When an N atom (bonded to 2 C and Ti, and to Al of the surface; one of 2 alike) of intact adsorbed Ti(NMe2)4 on bare NiAl(110) (coverage 1.08 per nm²) is calculated with r2SCAN ΔSCF on r2SCAN+rVV10 geometries (remark: its lab check passed, but had no case like this), the core-level N 1s binding energy (from the Fermi level, calibrated to one measured line) is 398.24 eV. When a surface N atom (bonded to 3 H and Si; donating an H bond to Br, donating an H bond to N; level with the adsorbate-free surface's top heavy atom) beside reacted HBr (split into Br (with no bond to the surface) and H (on N)) on β-Si3N4(0001) termination carrying 6.0 NH2 + 6.0 NH per nm² (adsorbed at a surface density of 0.67 × 10¹⁴ per cm²) is calculated with HSE06 ΔSCF on r2SCAN+rVV10 geometries (remark: its lab check passed, but had no case like this; other products may be lower), the core-level N 1s binding energy (from the vacuum level of the adsorbate-free surface, calibrated to one measured line) is 404.01 eV and the core-level N 1s binding-energy shift (relative to the substrate's own line) is 3.57 eV. When an N atom (in C2H6N; bonded to 2 C, and to Zn of the surface) of the adsorbed product of the step Hf(NMe2)4 → Hf(NMe2)3* + NMe2* on ZnO(10-10) (wurtzite, clean surface) (adsorbed at a surface density of 0.75 × 10¹⁴ per cm²) is calculated with PBEsol ΔSCF on r2SCAN+rVV10 geometries (remark: its lab check passed, but had no case like this; the product may have lower forms), the core-level N 1s binding energy (from the vacuum level of the adsorbate-free surface, calibrated to one measured line) is 402.52 eV. We ran RPBE ΔSCF on r2SCAN+rVV10 geometries on an N atom (bonded to 3 C, and to Ti of the surface) of intact adsorbed NMe3 on clean TiN(100) slab (adsorbed at a surface density of 0.86 × 10¹⁴ per cm²) (remark: its lab check passed, but had no case like this; the hole is probably overscreened in this small cell) and found that its core-level N 1s binding energy (from the Fermi level, calibrated to one measured line) is 401.37 eV and its core-level N 1s binding-energy shift (relative to the substrate's own line) is 4.15 eV. We ran r2SCAN ΔSCF on r2SCAN+rVV10 geometries on an N atom (in C11H24HfN3; bonded to 2 C and Hf; N-C 1.44 to 1.45 Å, N-Hf 2.04 Å) of reacted HfCp(NMe2)3 (turned into C11H24HfN3 (with H from the slab, on O)) on hydroxylated monoclinic ZrO2(-111), with 4.5 bridging OH per nm² (coverage 0.75 per nm²) (remark: its lab check passed, but had no case like this; other products may be lower) and found that its core-level N 1s binding energy (from the vacuum level of the adsorbate-free surface, calibrated to one measured line) is 402.43 eV. We ran PBEsol ΔSCF on r2SCAN+rVV10 geometries on a surface N atom (bonded to H and Ga, and to Mo of the adsorbate; 0.1 Å above the adsorbate-free surface's top heavy atom) beside the adsorbed product of the step N-H* + MoO2Cl2 → N-MoO2Cl* + HCl on (10-10) surface of GaN with one NH2 group bound to each outermost gallium atom and one hydrogen atom to each outermost nitrogen atom (adsorbed at a surface density of 1.01 × 10¹⁴ per cm²) (remark: its lab check passed, but had no case like this; the product may have lower forms) and found that its core-level N 1s binding energy (from the vacuum level of the adsorbate-free surface, calibrated to one measured line) is 401.61 eV and its core-level N 1s binding-energy shift (relative to the substrate's own line) is 0.38 eV. When an N atom (bonded to 2 C and Cu; one of 4 alike) of gaseous (N,N'-diisopropylacetamidinato)copper dimer ([Cu(iPr-amd)]2) (free gas-phase molecule) is calculated with PBEsol ΔSCF on r2SCAN+rVV10 geometries (remark: its lab check passed, but lacked some of these elements), the core-level N 1s binding energy (from the vacuum level, calibrated to one measured line) is 403.17 eV and the core-level N 1s binding-energy shift (relative to N bonded to 3 H in gaseous NH3) is -2.35 eV. When an N atom (in C12H31N4W; bonded to 2 C and W) of reacted W(NtBu)2(NMe2)2 (turned into C12H31N4W (with H from the slab, on O)) on α-quartz SiO2(0001) with 9.7 geminal silanols per nm² (coverage 0.70 per nm²) is calculated with PBEsol ΔSCF on r2SCAN+rVV10 geometries (remark: its lab check passed, but had no case like this; other products may be lower), the core-level N 1s binding energy (from the vacuum level of the adsorbate-free surface, calibrated to one measured line) is 403.08 eV. When an added N atom (bonded to 1 Si at 1.69 Å, 1 Ga at 1.90 Å and 1 In at 2.09 Å; 0.9 Å into the amorphous InGaZnO4 from the interface) at an O vacancy with added N (charge -1; 0.9 Å into the amorphous InGaZnO4 from the interface) in a stack of amorphous SiO2 on amorphous InGaZnO4 is calculated with PBEsol ΔSCF on HSE06 geometries (remark: atoms' shifts narrowly missed their lab check; one small model of the interface), the core-level N 1s binding energy (from the valence band maximum of amorphous InGaZnO4, calibrated to one measured line) is 394.33 eV. When an N atom (bonded to 2 C and Ti, and to Ga of the surface) of intact adsorbed Ti(NMe2)4 on pristine surface of amorphous InGaZnO4 (adsorbed at a surface density of 0.86 × 10¹⁴ per cm²) is calculated with HSE06 ΔSCF on r2SCAN+rVV10 geometries (remark: its lab check passed, but had no case like this; one small patch, and a learned potential made the glass; at best metastable, as a reacted form is lower), the core-level N 1s binding energy (from the vacuum level of the adsorbate-free surface, calibrated to one measured line) is 404.17 eV. We ran r2SCAN ΔSCF on HSE06 geometries on an N atom (bonded to 1 Si at 1.69 Å and 3 Hf at 2.05 to 2.65 Å; 0.4 Å into the amorphous SiO2 from the SiO2/HfO2 interface nearest the channel's lower face) in a stack of dielectric stack of HfO2 on nitrided SiO2 on the (001) surface of silicon (remark: atoms' shifts narrowly missed their lab check; one small model of the interface; a final state kept from drawing electrons into an empty level) and found that its core-level N 1s binding energy (from the valence band maximum of Si, calibrated to one measured line) is 396.46 eV. When an N atom (in C6H19AlN3; bonded to H, 2 C and Al; donating an H bond to O) of reacted Al(NMe2)3 (turned into C6H19AlN3 (with H from the slab, on Al and O)) on a-Al2O3 functionalized with OH at 7.2 groups/nm² (adsorbed at a surface density of 0.90 × 10¹⁴ per cm²) is calculated with r2SCAN ΔSCF on r2SCAN+rVV10 geometries (remark: its lab check passed, but had no case like this; one small patch, and a learned potential made the glass; the surface is metastable, as it has a lower form; other products may be lower), the core-level N 1s binding energy (from the vacuum level of the adsorbate-free surface, calibrated to one measured line) is 405.95 eV. When an N atom (bonded to 3 H, and to Ir of the surface) of intact adsorbed NH3 on (111) surface of iridium with 25% of its fcc hollows occupied by oxygen in a 2×2 superstructure (adsorbed at a surface density of 0.98 × 10¹⁴ per cm²) is calculated with PBEsol ΔSCF on r2SCAN+rVV10 geometries, the core-level N 1s binding energy (from the Fermi level, calibrated to one measured line) is 400.19 eV. We ran PBEsol ΔSCF on r2SCAN+rVV10 geometries on an N atom (in C2H6N; bonded to 2 C, and to 2 Mo of the surface) of the adsorbed product of the step Ta(NMe2)5 → Ta(NMe2)4* + NMe2* on pristine Mo(110) (adsorbed at a surface density of 0.89 × 10¹⁴ per cm²) (remark: its lab check passed, but had no case like this; the product may have lower forms) and found that its core-level N 1s binding energy (from the Fermi level, calibrated to one measured line) is 398.78 eV. When an N atom (bonded to 2 C and Nb; N-C 1.45 Å, N-Nb 1.99 Å) of gaseous pentakis(dimethylamido)niobium (Nb(NMe2)5) (free gas-phase molecule) is calculated with HSE06 ΔSCF on r2SCAN+rVV10 geometries (remark: its lab check passed, but lacked some of these elements), the core-level N 1s binding energy (from the vacuum level, calibrated to one measured line) is 403.21 eV and the core-level N 1s binding-energy shift (relative to N bonded to 3 H in gaseous NH3) is -2.31 eV. We ran RPBE ΔSCF on r2SCAN+rVV10 geometries on an N atom (bonded to C and Nb) of gaseous (tert-butylimido)tris(diethylamido)niobium (Nb(NtBu)(NEt2)3) (isolated molecule) (remark: its lab check passed, but lacked some of these elements) and found that its core-level N 1s binding energy (from the vacuum level, calibrated to one measured line) is 401.54 eV and its core-level N 1s binding-energy shift (relative to N bonded to 3 H in gaseous NH3) is -3.98 eV.